Calculated properties

Compound	Case	Method	Remark	ΔE_elec of reaction [eV]	Gibbs free energy of reaction at 200 °C and 1 bar partial pressure of each gas [eV]	Gibbs free energy of reaction at 300 °C and 1 bar partial pressure of each gas [eV]	Gibbs free energy of reaction at 400 °C and 1 bar partial pressure of each gas [eV]
reaction 2 RuH2(PF3)4(g) + 3 SiH4(g) → Ru2Si3(s) + 8 PF3(g) + 8 H2(g)	-	optB88-vdW//rev-vdW-DF2	this method missed its lab check, putting depositions too far uphill	1.09	-6.77	-8.25	-9.72
deposition of Mo(s) from MoF6(g) and 3/2 SiH4(g), releasing 3/2 SiF4(g) and 3 H2(g)	-	rev-vdW-DF2	this method missed its lab check, putting depositions too far uphill	-6.29	-7.36	-7.57	-7.78
reaction 1/2 [RhCl(PF3)2]2(g) + 1/2 SiH4(g) → Rh(s) + 2 PF3(g) + 1/2 SiCl2(g) + H2(g)	-	rev-vdW-DF2	this method missed its lab check, putting depositions too far uphill	0.95	-1.07	-1.44	-1.82
the reaction Ni(CH2CHCH2)Cp(g) + 2 SiH3N(CH3)2(g) → NiSi2(s) + CpH(g) + CH3CHCH2(g) + 2 HN(CH3)2(g) + H2(g)	-	optB88-vdW//rev-vdW-DF2	this method missed its lab check, putting depositions too far uphill	-1.54	-2.53	-2.77	-3.02
reaction 4 Cu(s) + O2(g) → 2 Cu2O(s)	-	RPBE//rev-vdW-DF2	not checked against measurements	-1.99	-1.24	-1.10	-0.95
reaction Ru(PF3)5(g) + 5/2 O2(g) → Ru(s) + 5 POF3(g)	-	RPBE//rev-vdW-DF2	this method missed its lab check, putting depositions too far uphill	-11.27	-12.16	-12.33	-12.50
reaction Ni(tmeda)Cl2(g) + 2/3 Si3H8(g) → NiSi(s) + tmeda(g) + SiCl2(g) + 8/3 H2(g)	tmeda: tetramethylethylenediamine	rev-vdW-DF2	this method missed its lab check, putting depositions too far uphill	-0.87	-2.99	-3.37	-3.76
the reaction Ru(dmbd)(CO)3(g) + 3 [AlH(CH3)2]2(g) → RuAl6(s) + dmbd(g) + 3 CO(g) + 6 CH3(g) + 6 CH4(g)	dmbd: 2,3-dimethylbutadiene	RPBE//rev-vdW-DF2	this method missed its lab check, putting depositions too far uphill	7.67	-0.01	-1.52	-3.00
the reaction 2 CuAl2(s) + Al(CH3)2Cl(g) → 2/3 Al4C3(s) + 1/3 AlCl3(s) + 2 CuAl(s) + 3 H2(g)	-	optB88-vdW//rev-vdW-DF2	this method missed its lab check, putting depositions too far uphill	-0.62	-1.61	-1.71	-1.81
reaction 7 CoSi2(s) + Co(CO)4(g) → 8 CoSi(s) + 2 SiO2(s) + 4 SiC(s)	-	optB88-vdW//rev-vdW-DF2	this method missed its lab check, putting depositions too far uphill	-14.68	-12.64	-12.24	-11.83
reaction Mo((CH3)3CN)2(N(CH3)2)2(g) + 2 SiH4(g) → MoSi2(s) + 2 CH3C(CH2)CH3(g) + 2 CH3NCH2(g) + 6 H2(g) + N2(g)	-	RPBE//rev-vdW-DF2	this method missed its lab check, putting depositions too far uphill	1.22	-4.77	-5.84	-6.92
reaction of gaseous TiCl4 with 3 SiH3N(CH3)2(g) to give solid TiSi, 3 HN(CH3)2(g), 2 SiCl2(g) and 3 H2(g)	-	r2SCAN+rVV10//rev-vdW-DF2	this method missed its lab check, putting depositions too far uphill	4.16	1.75	1.25	0.76
reaction Co(acac)3(g) + SiH3N(CH3)2(g) → CoSi(s) + 2 CH2CCHCCH(g) + HCN(g) + 6 CO(g) + 21/2 H2(g)	acac: acetylacetonate	r2SCAN+rVV10//rev-vdW-DF2	this method missed its lab check, putting depositions too far uphill	21.94	7.12	4.59	2.05
reaction Ir(CH2CHCH2)(CO)3(g) + 2 Al(CH3)2Cl(g) → IrAl(s) + Al(CH3)Cl2(g) + CH3CHCH2(g) + 3/2 C2H2(g) + 3 CO(g) + 5/2 H2(g)	-	rev-vdW-DF2	this method missed its lab check, putting depositions too far uphill	4.46	0.25	-0.49	-1.23
the reaction 1/2 [CoCl2]2(g) + 5/2 SiH3N(CH3)2(g) → CoSi2(s) + 1/2 SiCl4(g) + 5/2 HN(CH3)2(g) + 5/2 H2(g)	-	rev-vdW-DF2	this method missed its lab check, putting depositions too far uphill	-3.42	-4.37	-4.58	-4.79
reaction Ti(CH3CH(CH3)O)4(g) + Al(CH3CH(CH2)CH3)3(g) → TiAl(s) + 47/16 CH3C(CH2)CH3(g) + 15/4 CH3CH(CH3)OH(g) + 1/4 CH3CHCH2(g) + 1/4 CO(g)	-	optB88-vdW//rev-vdW-DF2	this method missed its lab check, putting depositions too far uphill	6.70	2.55	1.75	0.95